r2SCAN run on an O vacancy near the interface of amorphous La2O3 on amorphous HfO2, 3.5 Å into the amorphous La2O3 from interface 1, at a site bonded to 4 La, Fermi level at the VBM of amorphous La2O3, against O2 molecules (remark: one site in one model; a lower electronic state wasn't relaxed; includes a wider rearrangement of the stack; not converged with the cell's size; not checked against measurements) finished: E_form(q = 0) = 6.73 eV
HSE06 on r²SCAN+rVV10 geometries run on AbC AcB-stacked antiparallel heterobilayer of CdI2-type ZnBr2 (top) and HfSe2 (bottom), site letters run upward, cations lowercase and anions uppercase, layers constrained to equal in-plane lattice constants (remark: not checked against measurements) finished: calculated band gap = 1.3 eV
r2SCAN run on Cu [Fm-3m, #225], ordered alloy formed by replacing 1 out of every 16 Cu atoms with As, neutral Cu15As cell of space group Im-3m, uniaxial tension along [110], other stress components relaxed finished: spacing of the Cu-Cu neighbours stretched most by the load at 8.8% strain in tension = 2.814 Å, spacing of the Cu-Cu neighbours stretched most by the load at 10% strain in tension = 2.846 Å
DD-r²SCAN run on Si-I, Zn–Se defect pair (Zn_{Si}–Se_{Si}), overall spin moment 1 μB when the defect charge is +1, 0 μB when it is 0 (remark: such values missed their lab check) finished: effective harmonic phonon energy of the q = +1 potential energy curve in the +1/0 configuration coordinate diagram = 23 meV, reorganisation energy λ for q = 0, starting at the q = +1 equilibrium geometry = 0.11 eV, HR factor, q = 0, starting at the q = +1 geometry = 4.2, effective harmonic phonon energy of the q = 0 potential energy curve in the +1/0 configuration coordinate diagram = 27 meV, free-to-bound emission linewidth at 0 K (electron capture in charge state +1) = 0.14 eV
r²SCAN+rVV10 run on zinc-blende GaSb [F-43m], Ag on Ga's site (remark: this charge state isn't settled) finished: Bader charge of the Ag atom in charge state 0 = -0.18 e
RPBE on r²SCAN geometries run on MoP [P-6m2], Os migration by the vacancy mechanism, on Mo's site, paired with a vacancy of Mo (remark: not checked against measurements; a structure wasn't relaxed in its final electronic state; activation energies built on it missed their lab check) finished: Em in the (001) plane = 3.80 eV, upper limit on the migration energy for diffusion in all three dimensions = 5.27 eV, highest saddle-point energy for solute jumps, relative to the most stable solute–vacancy pair = 2.82 eV
LDA run on a bilayer of MoSiGeN4 (N-Ge-N-Mo-N-Si-N from the bottom) on WSi2N4 sliding from AbBcBbA BcCaCcB to AbBcBbA CaAbAaC stacking, sites lettered from the bottom, anions in capitals, strained to a common lattice (remark: not checked against measurements) finished: peak interlayer shear stress (out of AbBcBbA BcCaCcB stacking) = 537 MPa
HSE06 run on ordered Mg0.25Zn0.75Se [P-43m, #215], Pd dopant on a Mg site, ordered alloy finished: q_max (stable charge states) = 1 e, minimum stable charge state = -1 e